Compound & Case & Functional & Remark & Result \\
\hline
gaseous Ni(OH)(Me-amd) & name: (N,N'-dimethylacetamidinato)(hydroxo)nickel & ωB97M-V without VV10//ωB97X-D3(BJ) & not checked against measurements & mean static electronic polarizability ⟨α⟩ 14.6 Å^3 \\
SiH2(NHtBu)2 adsorbed on Si(100)-(2×1), with one OH and one H on each dimer, and every OH on the same side of the row & coverage 0.42 per nm², intact & r²SCAN+rVV10 & - & net charge of the adsorbed species by Bader partitioning 0.11 e; change in vacuum level on adsorption -0.36 eV \\
an isolated pair of neutral S and Br atoms & lowest electronic state found & scalar-relativistic r²SCAN & - & ΔE from the lowest to the next-lowest electronic configuration found at R = 0.2 Å 0.98 eV; ΔE from the lowest to the next-lowest electronic configuration found at R = 0.3 Å 0.21 eV; ΔE from the lowest to the next-lowest electronic configuration found at R = 0.4 Å 0.21 eV; ΔE from the lowest to the next-lowest electronic configuration found at R = 0.45 Å 0.30 eV; ΔE from the lowest to the next-lowest electronic configuration found at R = 0.5 Å 0.08 eV; ΔE from the lowest to the next-lowest electronic configuration found at R = 0.6 Å 0.10 eV \\
porous organosilicate glass (SiCOH) with two methyl groups to three Si (modelled as Si27C18O45H54) & reaction Si-CH3 + HF → Si-F + CH4 of one molecule with one Si-CH3 bond, lowest found in a search over such bonds & rev-vdW-DF2 on r²SCAN+rVV10 geometries & barely checked against measurements; the glass is a bond-switching model; probably about 0.2 eV too low, to judge by coupled cluster on molecules & transition state energy E$_{TS}$ (referenced to the free gas and pristine glass) 1.27 eV \\